Σ3 (110)//(114) asymmetric tilt boundary about [1-10] in body-centered cubic molybdenum
functional: PBEsol + Landauer transport
remark: the same calculation in r2SCAN missed its lab check
specific resistance: 0.866 fΩ m²
average electron reflection coefficient, incident from the (110) grain: 50.2 %
average electron reflection coefficient, incident from the (114) grain: 53.0 %
specific Landauer conductance (per unit area): 0.5957 ×10¹⁵ S/m²